{"compound": "c-ZrO₂ (110) slab in vacuum (Fm-3m, 8 cation layers)", "system": "H₂O coverage of 3 per 36 Å² on each side", "method": "r²SCAN+rVV10", "remark": "not checked against measurements; the film left that phase as it relaxed, and what it became depends on the search; some molecules are loosely bound and turn easily; sensitive to the arrangement of H", "average bond length d of OH with 3 cation neighbors on the higher-vacuum-level side [angstrom]": 2.27, "average partial charge (Bader) on OH attached to 3 cations on the face where the vacuum level is higher [e]": -0.71, "mean Bader charge of H2O bound to no cations (at the face with the higher vacuum level) [e]": 0.01}